Simulation summary

At the PET-MAD-S 1.6 (machine-learned potential) level, Ta3Hf2C5 in Immm shows an atomic volume of 11.6 Å³ per atom. According to DFT (PBEsol), the (10-10) surface of C14 Laves phase CaLi2 in P63/mmc (15.9 Å film) has a theoretical VBM–CBM gap of 0.00 eV. According to DFT (PBEsol), a (100) slab of ordered Cs0.5Li0.5Br in P4/nmm (15.7 Å film) has a surface energy σ of 0.17 J/m2. At the DFT (PBE) level, a (101) slab of InCu2La2 in P4/mbm (7.1 Å film) shows a N(E) within ~0.2 eV of EF of 0.929 states/eV per atom.